| Compound | Space group | Theory | B0 [GPa] |
|---|---|---|---|
| DyTaC2 | R-3m | r2SCAN | 225 |
| CuBS2 | I-42d | r2SCAN+rVV10 | 127 |
| RhAl2 | Fm-3m | r2SCAN | 136 |
| ZrGe2O6 | Pbcn | LDA | 238 |